tetragonal In2 La3 (I4/mmm, no. 139) was studied in r2SCAN, where its density of states within about 0.2 eV of the Fermi level equals 1.240 states/eV per atom. triclinic Br5 I1 In1 Na2 Sb1 (P1, no. 1) was studied in HSE06, where its computed band gap equals 2.31 eV. orthorhombic Mg1 O4 Y2 (Cmce, no. 64) was studied in r2SCAN, where its mean electron mass equals 1.16 electron masses. Within PBEsol, CdHg2ZnS4 (Cm) (-1.5% uniaxial strain along [100]) is found to have an energy relative to the unstrained cell of 1.197 meV/atom and a uniaxial stress, positive in tension of -1.085 GPa. Ag2AlBTe3Se (P1) was studied in r2SCAN, where its volume equals 26.0 Å³ per atom. Ta2ZnAl (Amm2) was studied in HSE06, where its volume equals 16.3 Å³ per atom. rhombohedral Mg2 O6 Sr1 Te1 (R-3, no. 148) was studied in QSGW, where its computed smallest direct gap equals 7.362 eV. Within HSE06, chalcopyrite CuAlSe2 (I-42d, no. 122) (+1.5% uniaxial deformation along [110]) is found to have a mean transverse strain of -0.437 %. Within mBJ, monoclinic Al2 As3 B2 P1 (Cm, no. 8) is found to have a hole mass (harmonic mean over directions) of 0.337 m_e. tetragonal Ni1 Pt2 V1 (P4/mmm, no. 123) was studied in optB88-vdW (remark: doubtful: it includes the strain energy of another functional's geometry), where its energy of formation equals -0.40 eV per atom. Within evGW@r2SCAN, HfSi5C6 (R3) (+3% biaxial strain in the (0001) plane, other dimensions held) is found to have a computed smallest direct gap of 3.232 eV. Within revTPSS, trigonal B1 Ga2 P3 (P3m1, no. 156) (in the unit cell of Ga2BAs3) is found to have a computed smallest direct gap of 0.721 eV. Within Stillinger-Weber (force field), rhombohedral Cd1 Hg1 Se1 Te1 (R3m, no. 160) (under biaxial strain of +1% in the (0001) plane) (remark: without LO-TO splitting) is found to have a top optical phonon of 236 cm⁻¹. tetragonal Mg1 Te2 Zn1 (P-4m2, no. 115) (m/n superlattice, m = 3, n = 3) was studied in r2SCAN, where its mean lattice thermal conductivity at 300 K equals 10.12 W/(m K), its lattice thermal conductivity across the c axis at 300 K equals 10.96 W/(m K), its lattice thermal conductivity along the c axis at 300 K equals 8.448 W/(m K) and its mean lattice thermal conductivity at 300 K with a single isotope of each element equals 10.50 W/(m K). Within HSE06, cubic Li1 Ni2 Si1 (Fm-3m, no. 225) is found to have a computed band gap of 0.00 eV. rhombohedral As1 C1 Hf2 (R3m, no. 160) was studied in PET-MAD-S 1.6 (machine-learned potential) (remark: without LO-TO splitting), where its top optical phonon equals 527 cm⁻¹. tetragonal Bi2 Br1 La1 O4 (P4/mmm, no. 123) (+0.8% uniaxial deformation along [100]) was studied in PBEsol, where its volume equals 18.1 Å³ per atom. orthorhombic Ca3 O4 Zn1 (Cmmm, no. 65) (-2.4% uniaxial deformation along [001]) was studied in r2SCAN, where its lattice constant a equals 6.573 Å, its lattice constant b equals 9.532 Å, its lattice constant c equals 3.224 Å, its density equals 4.103 g/cm³, its mean distance to the nearest neighbour equals 2.270 Å and its shortest distance from Zn to its first shell of neighbours equals 2.207 Å. Within r2SCAN+D3(BJ), trigonal Ba1 Cd1 O2 (P3121, no. 152) is found to have a lowest optical phonon at the zone centre (negative if imaginary) of 20.58 cm⁻¹, a mean electronic relative permittivity of 4.096, a long-wavelength refractive index (mean over directions) of 2.024 and a birefringence (extraordinary less ordinary index) of -0.007. Within PET-OMat-S (machine-learned potential), tetragonal Al2 Cu1 Zr2 (P4/mbm, no. 127) is found to have a volume of 18.2 Å³ per atom. tetragonal Ag1 Ru2 (I4/mcm, no. 140) was studied in HISS, where its computed band gap equals 0.00 eV. rhombohedral Be5 S1 Te4 (R3m, no. 160) ((10-10) plane strained biaxially by +2%, remaining dimensions unchanged) was studied in HSE06, where its computed band gap equals 2.37 eV. tetragonal Al1 H5 Li2 (P4/mmm, no. 123) was studied in r2SCANh, where its computed band gap equals 2.55 eV. Th2NAsO (P3m1) was studied in HISS, where its computed band gap equals 1.76 eV.